Simulation summary

self-standing TiO2(210) film of 4 cationic layers derived from the bulk brookite structure, planes indexed using lattice constants 9.2, 5.4, 5.1 Å, after adsorption of 4 H2O on each face of the 73 Å² cell | r²SCAN on r²SCAN+rVV10 geometries (remark: not checked against measurements; these methods wrongly put other TiO2 phases below rutile) | energy with respect to bulk rutile (P42/mnm) and gas-phase H2O at 0 K: -59.9 meV per cation | relative energy of the corresponding bulk phase (bulk rutile, P42/mnm, taken as zero): -28.7 meV per cation
H interstitial in an amorphous Ga-Zn mixed oxide (Ga:Zn = 1:2 by moles of metal), 156-atom supercell, sample 6 | HSE06 (relaxed in HSE06) + transition-state theory with r²SCAN prefactors (remark: a learned potential made the glass; the activation energy is too high, to judge by measurements) | log₁₀ D_q (cm² s⁻¹), q = +1, at 100 °C: -15.2 | log₁₀ D_q (cm² s⁻¹), q = +1, at 200 °C: -12.3 | log₁₀ D_q (cm² s⁻¹), q = +1, at 300 °C: -10.4 | log₁₀ D_q (cm² s⁻¹), q = +1, at 400 °C: -9.1
bare Si0.5Ge0.5(100), with buckled dimers (p(2×2)), O atom (bonded to O, and to Ge of the surface) of intact adsorbed O2, coverage 0.82 per nm² | PBEsol ΔSCF on r²SCAN+rVV10 geometries (remark: not checked against measurements; one random arrangement of the alloy; at best metastable, as a reacted form is lower; less sure, as electrons probably drifted into a level that the hole pulls down) | O 1s chemical shift referenced to the oxygen atom bonded to 2 H in the free H2O molecule: -3.85 eV
a-In–Ga–Zn–O with cation ratio In:Ga:Zn = 3:1:2, O atom (bonded to 1 In, 1 Ga and 1 Zn; 2.93 Å from the defect) at an O vacancy holding one H (charge +1; as H on metal; the missing O was bonded to 1 In and 2 Zn; nearest metals Zn at 1.9 Å, Zn at 2.0 Å, In at 2.1 Å, In at 3.3 Å and Ga at 3.4 Å) | HSE06 on r²SCAN geometries (remark: such values missed their lab check; a learned potential made the glass; the sign means little, as η is near 1) | C_Q(¹⁷O): -4.05 MHz